Q: What does RPBE//r2SCAN+rVV10 give for a neutral Ga atom on Si's site in clean strained-Si (001) surface (2×1, +3.0% in-plane strain) (2.51 nm² slab cell) (remark: r2SCAN+rVV10 missed its lab check; a bare dimer is flat rather than buckled in some state; a structure isn't fully relaxed; includes a rearrangement of the surface; on this stretched face a flat dimer may be lower; the reference has a trapped carrier, so it depends on that one's depth)?
A: The segregation energy from the ninth atomic layer to the third atomic layer (under a dimer row) (negative if favourable) is -0.67 eV and the segregation energy from the ninth atomic layer to the fourth atomic layer (under a dimer row) (negative if favourable) is -1.17 eV.

Task: estimate the rev-vdW-DF2//r2SCAN+rVV10 result for a neutral Te atom on Ge's site in H-terminated Ge(001)-(2×1) (1.28 nm² slab cell) (remark: r2SCAN+rVV10 missed its lab check; includes a rearrangement of the surface).
Answer: segregation energy from the ninth atomic layer to the third atomic layer (under a dimer row) (negative if favourable) -0.77 eV